Simulation summary

- Sc2IrPdAl4 (space group Amm2): DFT-r2SCAN zz component of the Ir electric-field-gradient tensor in its principal axis system -8.20 ×10²¹ V/m², asymmetry parameter of the electric field gradient at Ir 0.80, Ir NQCC (absolute value) 162 MHz, highest ν_NQR(Ir) 89.2 MHz
- NiTaP glass (atomic ratio Ni:Ta:P = 54:40:6): DFT-r2SCAN (remark: a learned potential made the glass; the density missed its lab check) mean coordination by solid-angle shells 12.073, mean bond length by solid-angle shells 2.673 Å